First-principles data

With LAK ΔSCF on r²SCAN geometries, we obtain for a Zn atom (with a share of the trapped electrons; neighbours O at 2.01 and 2.12 Å; nearest metal Zn at 2.44 Å; 1.78 Å from the defect) at an O vacancy (charge 0; the missing O was bonded to 1 Ga and 2 Zn; nearest metals Zn at 1.8 Å, Zn at 2.4 Å, Ga at 3.5 Å, Zn at 3.6 Å and Zn at 3.6 Å) in amorphous InGaZnO4 (remark: not checked against measurements; a learned potential made the glass; it may ionize in a larger cell; includes a lasting rearrangement of the glass) a core-level Zn 2p binding-energy shift (relative to its element's mean in the defect-free film) of -0.15 eV.